DFT results

Q: What does HSE06+D3(BJ) give for ZrSn3S5Te3 [P3m1]?
A: The calculated band gap Eg is 0.00 eV.

Q: What does HSEsol give for AgAuNiSn [#156]?
A: The volume per atom is 17.0 A^3/atom.

Task: estimate the PBEsol+SOC result for RbLi2CrO4 [#121] (FM ordering).
Answer: maximum spin magnetic moment on a single atom 0.891 μB and max. abs. orbital moment on a single atom 0.033 μB

Q: What does DFT (r2SCAN) give for CrHf2NbN4 [#119] (using the CrTi2NbN4 cell parameters)?
A: The magnetic moment is 0.38 μB per atom.

Q: What does r²SCAN+D3(BJ) give for PuNTe [#129]?
A: The E_form is -1.31 eV/atom.

Task: estimate the hybrid DFT (HSE06) result for SnPb4S2Te3 [#107] (-0.8% isotropic strain within the (001) plane).
Answer: volume per atom 30.9 A^3/atom

Q: What does DFT (PBEsol) give for In3AlP3As [#8] (+1.2% isotropic strain within the (010) plane)?
A: The mh* (harmonic average over directions) is 0.147 m_0, the E(ε) − E(0) is 2.925 meV atom⁻¹ and the average in-plane stress (tensile positive) is 1.572 GPa.

Task: estimate the DFT (PBEsol) result for Rb3MnH6 [#225].
Answer: magnetic moment 0.20 μB per atom